r2SCAN predicts that a neutral Sn monovacancy (site 2 of 8) in CSi7Sn8 [P1, No. 1] (32-atom supercell) has a largest shift of a host atom of 0.673 Å.

r2SCAN predicts that a neutral Ag-on-Pd antisite in Ag2Pd3S [P4_132, No. 213] (24-atom supercell) has a largest shift of a host atom of 0.102 Å.

r2SCAN gives neutral B at an interstitial site in CInZr3 [Pm-3m, No. 221] (40-atom supercell) a largest shift of a host atom of 0.122 Å.

r2SCAN gives a neutral native S interstitial in BS5Y6 [C2/m, No. 12] (36-atom supercell) a largest shift of a host atom of 0.794 Å.

r2SCAN+D3(BJ) predicts that a neutral Cu interstitial in VPt2Se4Te2 [C2/m] (27-atom cell) has a largest shift of a host atom of 0.290 Å.

r2SCAN predicts that a neutral O monovacancy in FeMg2O4 [I4_1/amd, No. 141] (28-atom supercell) has a largest shift of a host atom of 1.015 Å.

r2SCAN gives a neutral native Se interstitial in AsKO6Se [P312, No. 149] (27-atom supercell) a largest shift of a host atom of 2.218 Å.

r2SCAN+D3(BJ) predicts that a neutral native Cl interstitial in Cl17PW6 [Imm2, No. 44] (24-atom supercell) has a largest shift of a host atom of 1.832 Å.